We ran HSE on Al vacancy decorated with 2 H atoms near the amorphous Al2O3/amorphous InGaZnO4 interface (1.8 Å into the a-Al2O3 from interface 1) (remark: one site in one model; shallow levels aren't counted) and found that its stable charge state q at EF = EV (amorphous InGaZnO4) is 1 e and its equilibrium defect charge in the n-type limit, EF = EC of amorphous InGaZnO4 is -1 e.

We ran HSE on N_O near the a-SiO2/a-InGaZnO4 interface (model 2) (3.5 Å into the a-InGaZnO4 from interface 1) (remark: one site in one model; shallow levels aren't counted; the defect moves or rebonds away from this site; includes a wider rearrangement of the stack) and found that its stable charge state q at EF = EV (amorphous InGaZnO4) is 7 e.